According to SevenNet-0 (machine-learned potential), Cd3SSeTe in P3m1 has a formation energy of -0.4 eV per atom.